Simulation summary

With transition-state theory on optB88-vdW//r2SCAN+rVV10 (no better than guessing on published processes), we obtain for the initial uptake of (1-ethyl-1,4-cyclohexadiene)(ethylbenzene)ruthenium after the inhibitor acetylacetone (enol) (100 Pa; a layer with a one-molecule gap in each cell wherever it stays) on clean Ru(0001) surface versus an a-SiO$_{2}$ surface with 4.1 OH groups per nm² (precursor gas at 10 Pa) (remark: r2SCAN+rVV10 missed its lab check on sticking probabilities; first steps on ideal surfaces, not a film's selectivity; one patch of a glass that a learned potential made; the reference surface relaxed to a lower form; the slab has a lower form; this approach missed its lab check on selectivity; uptake on Ru(0001) is rough; uptake on SiO2 is rough) a log10 of the uptake rate on Ru(0001) over that on SiO2 (150 °C) of -14.7.